We ran r2SCAN+D3(BJ) on a sheet of HfZrS3Se in C2/m (2 layers) and found that its EA is 5.2 eV.
We ran r2SCAN on a (100)-oriented surface of ZrPd2Cu in Pmmn, #59 (6.8 Å thick film) and found that its avg. NN distance r_NN is 2.707 angstrom, its distance between the top and bottom atomic planes of the slab is 4.515 angstrom and its minimum distance between any two atoms is 2.684 angstrom.
When Se substituting for Sb in InAl3P2Sb2 in Cmm2 (1 in 8) is calculated with r2SCAN, the a-axis length is 8.252 angstrom, the lattice constant b is 8.344 angstrom, the c lattice constant is 5.939 angstrom, the average of the 4 shortest interatomic distances from the doping site is 2.598 angstrom and the volume change per atom is -1.423 %.
When the neutral Co vacancy (V(Co)) (next to 8 Co and 4 Ir) in TaIrCo6 in P4/mmm, #123 (32-atom host supercell, chemical potentials taken from the elemental phases) is calculated with PBEsol, the formation enthalpy is 2.1 eV.